Formula	Symmetry	Theory	Result
PbMgNiO₄	Imma	r2SCAN+U	electron effective mass along c 0.31 m0; electron effective mass along [010] 0.33 m0; me* along a 0.36 m0
AgPd2F11	Ibam	r2SCAN+rVV10	electron effective mass along c 9.2 m0; electron effective mass along [010] 13 m0; me* along a 20 m0
MnSn₄Se₅	I4	r2SCAN+rVV10	mn* parallel to the (001) plane 0.30 m0; electron effective mass along c 0.17 m0
SrCa₂O₃	P3̄m1	r2SCAN	mn* parallel to the (001) plane 0.55 m0; electron effective mass along c 0.59 m0
Nb₄Pt₅Sn₅	I4̄	r2SCAN	mn* parallel to the (001) plane 1.1 m0; electron effective mass along c 0.38 m0
Li₄Co₃OF₁₁	P1	r2SCAN+U	me* at 14° from the (010) plane normal 16 m0
K₂Sc₂As₂O	I4/mmm	r2SCAN	mn* parallel to the (001) plane 0.21 m0
Rb₈H₃Cl₄F	R3̄m	r2SCAN+rVV10	mn* parallel to the (001) plane 0.59 m0; electron effective mass along c 0.65 m0
K₂TlBiF₆	R3	r2SCAN	mn* parallel to the (001) plane 0.88 m0; electron effective mass along c 0.84 m0
CuInZrSe₃	Cmcm	r2SCAN	me* along a 0.27 m0; electron effective mass along c 1.3 m0; electron effective mass along [010] 3.9 m0
o-SiP₂	Pnma	r2SCAN+rVV10	electron effective mass along [010] 0.16 m0; me* along a 1.4 m0; electron effective mass along c 3.1 m0
Rb₂WI₂Br₄	I4/mmm	r2SCAN+U+rVV10	mn* parallel to the (001) plane 1.1 m0
C8H6N6O5	P-1	r2SCAN+rVV10	conduction-band effective mass at 9° from [101] 3.0 m0; conduction-band effective mass 25° off the bc-plane normal 6.5 m0; me* at 10° from the (010) plane normal 13 m0
Ce2ThO6	Immm	r2SCAN	me* along a 6.9 m0; electron effective mass along [010] 9.6 m0; electron effective mass along c 18 m0
NiScF₆	R3̄	r2SCAN+U	mn* parallel to the (001) plane 14 m0
SrCrO₄	Cmcm	r2SCAN	electron effective mass along c 1.6 m0; me* along a 1.7 m0; electron effective mass along [010] 1.7 m0
YSe₃	C2	r2SCAN+rVV10	conduction-band effective mass at 21° from [101] 0.37 m0; electron effective mass along [010] 0.81 m0; electron effective mass along a direction 32° from [001] 2.3 m0
SrScS₂F	P4/mmm	r2SCAN	mn* parallel to the (001) plane 0.29 m0; electron effective mass along c 3.0 m0
Mg₃(PO₄)₂	P1̄	r2SCAN	conduction-band effective mass at 16° from [101̄] 0.47 m0; me* at 13° from the (010) plane normal 0.49 m0; conduction-band effective mass at 12° from [101] 0.50 m0
LiLa₃GeS₇	P6₃	r2SCAN	mn* parallel to the (001) plane 1.5 m0; electron effective mass along c 0.69 m0
DyTmAg₂Se₄	Cmm2	r2SCAN	me* along a 0.40 m0; electron effective mass along c 0.47 m0; electron effective mass along [010] 0.59 m0
Rb3LuSi2O7	P63/mmc	r2SCAN	mn* parallel to the (001) plane 0.59 m0; electron effective mass along c 0.48 m0
KAuUTe₃	Cmcm	r2SCAN+rVV10	electron effective mass along c 1.4 m0; me* along a 1.8 m0; electron effective mass along [010] 17 m0
Cs₂KCmF₆	P1̄	r2SCAN	conduction-band effective mass at 4° from [11̄0] 25 m0; conduction-band effective mass at 5° from [110] 25 m0; electron effective mass at 3° from the normal to the ab plane 28 m0
AgCuHgI₄	P222	r2SCAN+rVV10	me* along a 0.27 m0; electron effective mass along [010] 0.29 m0; electron effective mass along c 0.29 m0
Nb₃I₇Br	Cm	r2SCAN+rVV10	me* along a 2.9 m0; electron effective mass along [010] 3.2 m0
MgCdS2	R-3m	r2SCAN	mn* parallel to the (001) plane 0.32 m0; electron effective mass along c 0.29 m0
C₈H₂₀Br₄N₂Pb	P2₁/c	r2SCAN+rVV10	electron effective mass along [010] 0.33 m0; electron effective mass along c 0.35 m0
C₁₀H₈BCl₂N₂	P1̄	r2SCAN+rVV10	conduction-band effective mass at 4° from [11̄0] 1.4 m0; conduction-band effective mass at 17° from [111̄] 8.2 m0; conduction-band effective mass at 11° from [111] 17 m0
K3Tm2BiTe6	C2/m	r2SCAN+rVV10	electron effective mass at 9° from the normal to the ab plane 0.69 m0; effective electron mass at 9° to the a direction 1.2 m0; electron effective mass along [010] 1.4 m0
RbSnSe₂S	P1̄	r2SCAN+rVV10	electron effective mass at 19° from the normal to the ab plane 0.28 m0; me* at 11° from the (010) plane normal 0.98 m0; effective electron mass at 12° to the a direction 1.2 m0
Ra₃SrZn₂W₂O₁₂	R3m	r2SCAN	mn* parallel to the (001) plane 1.6 m0; electron effective mass along c 1.6 m0